formula	case	functional	remark	result
Si22C22O33H66 model of organosilicate glass (SiCOH) with a methyl-to-silicon ratio of 1	reaction Si-CH3 + HBr → Si-Br + CH4 of one molecule with one Si-CH3 bond, at one 1.84 Å bond picked for a low transition state, with the attacked Si bonded to 3 O and 1 C, and the leaving C to 3 H and 1 Si at angles of 111°, 111° and 112° to the bond	PBE0-D3(BJ) on r²SCAN+rVV10 geometries	the same calculation in r2SCAN+rVV10 missed its lab check on reaction energies; the glass is a bond-switching model	energy change on reaction (starting from the free gas and the empty glass, by-product lost to the gas phase, negative if energetically favoured) -0.95 eV
the reaction CpH* → (Cp)* + H* on Al-terminated D023-ZrAl3(110)	-	optB88-vdW//rev-vdW-DF2	not checked against measurements	reaction energy with each species adsorbed separately -0.19 eV